Computed values

Sn in place of Al, Ga or In at the interface of In0.5Al0.5P on In0.5Ga0.5P(001), 1.55×10¹⁴ per cm² by r²SCAN -> energy change on moving the impurity from the main interface site to the Ga site in the bulk of In0.5Ga0.5P -0.03 eV, E(In site, 8th atomic layer of In0.5Ga0.5P) − E(main interface site) 0.04 eV, energy on the Ga site in the fourth atomic layer of In0.5Ga0.5P relative to the main interface site 0.00 eV, relative energy (Ga site in the 2nd atomic layer of In0.5Ga0.5P vs. main interface site) 0.00 eV, relative energy when substituting for Al in the first In0.5Al0.5P atomic layer (main interface site = 0) 0.04 eV, relative energy when substituting for In in the first In0.5Al0.5P atomic layer (main interface site = 0) 0.02 eV
TaNi2/AlGaN2(10-10) metal-semiconductor junction by r²SCAN -> interfacial energy per unit area (γ_int) 1.59 J m⁻²
trigonal BaMg2Bi2(0001)/hexagonal CdSe(10-10) by r2SCAN+rVV10 with HSE06 band edges -> valence band offset Ev(film) − Ev(substrate) 1.40 eV, conduction band offset Ec(film) − Ec(substrate) 0.51 eV
Sn_Si at the Ti5Si3(0001)/Si(111) interface, 1.95×10¹⁴ atoms/cm² by r²SCAN (remark: another sort of site lies lower; the contact is strongly strained; a lone dopant may differ; an idealized interface; this method failed its lab check) -> energy change on moving the impurity from the main interface site to the Ti site in the bulk of Ti5Si3 0.78 eV
Zr2Rh/Si(110) metal-semiconductor junction by r²SCAN -> interfacial energy per unit area (γ_int) -0.41 J m⁻²
cubic BN(110)/cubic Cs2PtCl6(110) by r2SCAN+rVV10 -> work of separation per unit area 0.27 J m⁻², minimum interfacial distance 2.24 Å, interface dipole barrier 0.58 eV
Sc0.8Nb0.2O1.24N0.31/4H-SiC interface by r2SCAN with hybrid band edges (remark: a learned potential made the glass; this method failed a lab check: barrier for electrons) -> conduction band discontinuity (insulator relative to the semiconductor) -0.228 eV
Al0.375Ga0.625As0.9375P0.0625/AlAs on GaAs(001) by HSE06 + SOC -> conduction band offset Ec(second layer) − Ec(first layer) -0.234 eV, valence band offset Ev(first layer) − Ev(second layer) 0.347 eV, computed band gap of the first layer 1.858 eV, computed band gap of the second layer 1.971 eV
F-43m CuI(110) on I-42d AgInSe2(110) by r2SCAN+rVV10 -> work of separation per unit interface area 0.68 J m⁻², minimum distance across the interface 2.34 Å, interface dipole potential step -0.21 eV
cubic RuAl(100)/cubic SnTe(100) by r2SCAN+rVV10 -> minimum interfacial distance 2.58 Å, interface dipole barrier -0.09 eV
TiSi2(001) (Fddd)/cubic ScPt(111) by r2SCAN+rVV10 -> work of separation per unit area 3.25 J m⁻², minimum interfacial distance 2.39 Å, V_CPD -0.52 eV
IrSn2/ZnO(0001) metal-semiconductor junction by r2SCAN with HSE06 band edges (remark: this method failed its lab check) -> ΦBn -0.59 eV, ΦBp 3.09 eV